## Si3N4, recoiling N atom, β-Si3N4 structure, off the threefold axes, bonded to 3 Si, 182-atom cell at 0 K, kicked along [-0.17 0.03 0.14 1], 56° from pointing at a bonded neighbour, on a line that passes 1.4 Å from the Si atom 1.0 Å ahead
r²SCAN molecular dynamics results
remark: not checked against measurements; from the kinematics of one head-on collision with a free atom
kinematic threshold energy Eth of incident H ions for any lasting lattice damage: 78.6 eV
kinematic threshold energy Eth of incident He ions for any lasting lattice damage: 28.5 eV
kinematic threshold energy Eth of incident B ions for any lasting lattice damage: 20.0 eV
kinematic threshold energy Eth of incident F ions for any lasting lattice damage: 20.2 eV
kinematic threshold energy Eth of incident Ar ions for any lasting lattice damage: 25.6 eV
kinematic threshold energy Eth of incident As ions for any lasting lattice damage: 37.1 eV